Simulation summary

| Crystal | Case | Method | Remark | Initial-state O 1s binding energy relative to the average for oxygen in the defect-free film [eV] | Initial-state chemical shift of the O 1s XPS binding energy from the same atom's defect-free value [eV] |
|---|---|---|---|---|---|
| low-density amorphous structure of InGaZnO4 at 5.53 grams per cubic centimetre | O atom (bonded to 2 In and 2 Zn; 3.33 Å from the defect) at an O vacancy (charge 0; the missing O was bonded to 3 In and 1 Ga; nearest metals In at 1.7 Å, Ga at 1.8 Å, In at 2.4 Å, In at 2.6 Å and Zn at 3.3 Å) | r2SCAN | not checked against measurements; a learned potential made the glass; with the core hole its sign may differ | -0.23 | 0.12 |